Simulation summary

[r2SCAN] trigonal ordered InAs0.5Sb0.5 (space group P3m1) (remark: doubtful: it includes the strain energy of another functional's geometry): formation energy = -0.28 eV atom⁻¹
[r²SCAN+rVV10] orthorhombic ordered SnS1.5Se0.5 (space group Pmc2_1), two-dimensional structure, 1-layer-thick film (remark: doubtful): E_vac − E_CBM = 5.20 eV
[rev-vdW-DF2] Ga3AlN4 (space group P3m1), Ge substituting for Al, 1 in 4 (remark: doubtful: it includes the strain energy of another functional's geometry): substitution energy E_sub = 4.37 eV
[PBEsol] orthorhombic ordered K0.6Na0.4Cl (space group Immm): formation energy = -1.91 eV atom⁻¹
[HSE06@PBE] Cd2I3Cl (space group R-3m): computed direct gap E_g,dir = 2.788 eV
[PBEsol] triclinic In8N2SbPAs4 (space group P1): formation energy = 0.02 eV atom⁻¹
[PBE] monoclinic scandium indium aluminum oxide (ScIn2AlO6) (space group Cm), neutral Al-on-In antisite defect (Al_{In}) (6-fold site), simulation box of 30 atoms: computed widest DOS gap near the Fermi level E_F = 1.951 eV, computed highest occupied to lowest unoccupied eigenvalue gap = 1.951 eV
[PBE+D3(BJ)] TaMoSSe3 (space group P3m1), neutral Ta vacancy, 24-atom cell: average displacement of first-nearest-neighbor atoms away from the defect site = -0.004 Å, maximum host-atom displacement = 0.083 Å